NaCoNi<sub>2</sub>O<sub>6</sub> (No. 12), neutral O-site vacancy (site 1 of 2), 30-atom cell, μ<sub>i</sub> = μ<sub>i</sub>(pure element) / r²SCAN+rVV10 / energy of formation 2.65 eV
W<sub>2</sub>OF<sub>8</sub> (No. 12), neutral F-site vacancy (site 3 of 3), 33-atom cell, μ<sub>i</sub> = μ<sub>i</sub>(pure element) / DFT-LDA (remark: doubtful: it includes the strain energy of another functional's geometry) / energy of formation 5.41 eV
In4NAs2Sb (R3m), neutral In vacancy (next to 1 As and 3 Sb), 32-atom cell, from the pure elements / DFT (PBEsol) / energy of formation 0.87 eV
MgWPd<sub>6</sub> (No. 123), neutral Mg-site vacancy, 32-atom cell, μ<sub>i</sub> = μ<sub>i</sub>(pure element) / PET-OMAD-S (machine-learned potential) / energy of formation 3.09 eV
BaSb (No. 189), neutral Sb-site vacancy (site 1 of 2), 36-atom simulation cell, Ba-rich chemical potentials / DFT (PBEsol) (remark: doubtful) / energy of formation -0.60 eV
CaV<sub>2</sub>Ga<sub>4</sub> (No. 139), neutral vanadium-site vacancy, 28-atom cell, μ<sub>i</sub> = μ<sub>i</sub>(pure element) / DFT (PBEsol) (remark: doubtful: the cells may be in different spin or electronic states, so their differences needn't come from the stated change) / energy of formation 1.67 eV
Ca<sub>2</sub>Pd<sub>3</sub>Bi (No. 166), neutral H in an interstitial position, 24-atom cell, μ<sub>i</sub> = μ<sub>i</sub>(pure element) / rev-vdW-DF2 (remark: doubtful: it includes the strain energy of another functional's geometry) / energy of formation -0.10 eV
Au<sub>4</sub>Ag<sub>3</sub>Al (No. 123), neutral Au-site vacancy (12-fold site), 32-atom cell, μ<sub>i</sub> = μ<sub>i</sub>(pure element) / PET-OMat-S (machine-learned potential) / energy of formation 0.72 eV
HfPd<sub>5</sub>Al (No. 123), neutral Al on the Pd site (11-fold site), 56-atom cell, μ<sub>i</sub> = μ<sub>i</sub>(pure element) / DFT (PBEsol) / energy of formation 0.20 eV
InHS (P-1), neutral In vacancy, 24-atom cell, from the pure elements / r²SCAN+D3(BJ) (remark: doubtful: it includes the strain energy of another functional's geometry) / energy of formation 3.16 eV
ZrCu<sub>9</sub>In<sub>2</sub> (No. 166), neutral In-site vacancy, 36-atom cell, μ<sub>i</sub> = μ<sub>i</sub>(pure element) / BEEF-vdW (remark: doubtful: it includes the strain energy of another functional's geometry) / energy of formation 1.01 eV
TiGeO<sub>4</sub> (No. 65), neutral Ti on the Ge site, 24-atom cell, μ<sub>i</sub> = μ<sub>i</sub>(pure element) / HSE06 hybrid DFT (remark: doubtful: it includes the strain energy of another functional's geometry) / energy of formation -4.34 eV
Cs<sub>2</sub>LiMnH<sub>6</sub> (No. 147), neutral He in an interstitial position, 30-atom cell, μ<sub>i</sub> = μ<sub>i</sub>(pure element) / DFT (PBEsol) / energy of formation 0.39 eV
YInSe<sub>3</sub> (No. 148), neutral Se-site vacancy, 30-atom cell, μ<sub>i</sub> = μ<sub>i</sub>(pure element) / r2SCAN meta-GGA / energy of formation 2.47 eV
Sc<sub>2</sub>SiO<sub>5</sub> (No. 141), neutral Sc-site vacancy, 32-atom cell, μ<sub>i</sub> = μ<sub>i</sub>(pure element) / DFT (PBEsol) / energy of formation 13.07 eV
SrH2S2 (P-3m1), neutral S vacancy, 45-atom cell, from the pure elements / SCAN+rVV10 (remark: doubtful: it includes the strain energy of another functional's geometry) / energy of formation 2.38 eV
Mg<sub>3</sub>Y<sub>3</sub>IrCuZn (No. 143), neutral Mg-site vacancy, 27-atom cell, μ<sub>i</sub> = μ<sub>i</sub>(pure element) / vdW-DF-C09 (remark: doubtful: it includes the strain energy of another functional's geometry) / energy of formation 1.90 eV
Ti2FeIr2PdAl2 (P-4m2), neutral Ti-on-Ir antisite (14-fold site), 32-atom cell, from the pure elements / r2SCAN meta-GGA (remark: doubtful) / energy of formation 1.88 eV
Pd2Cu13 (P-1), neutral Cu vacancy (site 4 of 7), 30-atom cell, Cu-rich / HSE06 hybrid DFT (remark: doubtful: it includes the strain energy of another functional's geometry) / energy of formation 0.99 eV
Si7C5Ge2 (Imm2), neutral Si vacancy (site 3 of 4), 28-atom cell, from the pure elements / r²SCAN+SOC (remark: doubtful: it includes the strain energy of another functional's geometry) / energy of formation 0.80 eV
LiLa<sub>3</sub>Ti<sub>4</sub>O<sub>12</sub> (No. 8), neutral La-site vacancy (11-fold site), 40-atom cell, μ<sub>i</sub> = μ<sub>i</sub>(pure element) / r2SCAN meta-GGA / energy of formation 4.22 eV
Hf4SSe5Te2 (P3m1), neutral Hf vacancy (site 2 of 4), 36-atom cell, from the pure elements / rev-vdW-DF2 / energy of formation 4.41 eV
GeC (No. 10), neutral O in an interstitial position, 32-atom simulation cell, Ge-rich chemical potentials / HSE06+D3(BJ) (remark: doubtful: it includes the strain energy of another functional's geometry) / energy of formation -2.24 eV
ordered Cd<sub>0.25</sub>Zn<sub>0.75</sub>O (No. 6), neutral Cd-site vacancy (site 1 of 2), 32-atom cell, μ<sub>i</sub> = μ<sub>i</sub>(pure element) / DFT (PBEsol) / energy of formation 4.55 eV